Simulation summary

the product complex of the gas-phase protolysis Rh(hfac)(CO)2 + HI → RhI(CO)2 + Hhfac, singlet; Hhfac: hexafluoroacetylacetone (enol), hfac: hexafluoroacetylacetonate
functional: ωB97X-D3(BJ)
rhodium–oxygen distance for the bond that the reaction cleaves: 2.14 Å
Rh-O MBO (bond broken on reaction): 0.16
hydrogen–iodine distance for the bond that the reaction cleaves: 2.72 Å
H-I MBO (bond broken on reaction): 0.10
d(Rh–I) for the bond formed by the reaction: 2.61 Å
Mayer bond order of the Rh–I bond formed in the reaction: 0.72

reactant complex of the gas-phase protolysis Rh(hfac)(CO)2 + HN(CH3)2 → Rh(N(CH3)2)(CO)2 + Hhfac, singlet; Hhfac: hexafluoroacetylacetone (enol), hfac: hexafluoroacetylacetonate
functional: ωB97X-D3(BJ)
rhodium–oxygen distance for the bond that the reaction cleaves: 2.08 Å
Rh-O MBO (bond broken on reaction): 0.40
hydrogen–nitrogen distance for the bond that the reaction cleaves: 1.02 Å
H-N MBO (bond broken on reaction): 0.92
d(Rh–N) for the bond formed by the reaction: 2.12 Å
Mayer bond order of the Rh–N bond formed in the reaction: 0.41